Q: What does HSE06 with spin–orbit coupling give for the interface of ZnxCd1−xSe (x = 0.1875) with Hg0.375Cd0.125Mg0.5S0.625Se0.375, coherently strained to (001)-oriented Zn0.125Cd0.875Se?
A: The barrier height for electrons going from the first layer to the second layer is 0.0529 eV, the barrier height for holes going from the first layer to the second layer is 0.305 eV, the computed band gap E_g of the first layer is 1.48 eV and the computed band gap E_g of the second layer is 1.84 eV.